First-principles data

formula	space group	system	functional	remark	acceptor ionization energy (0/-1) [eV]	Ec − ε(0/-1) [eV]
Pb2(BO3)Br	P321	beryllium dopant on a boron site	DD-RSH-CAM	further charges may be stable	1.07	4.19
zinc molybdenum oxide (Zn3Mo2O9)	P21/m	niobium dopant on a molybdenum site, 2e (0.83, 0.25, 0.28)	r2SCAN with HSE06 band edges	further charges may be stable	0.96	3.54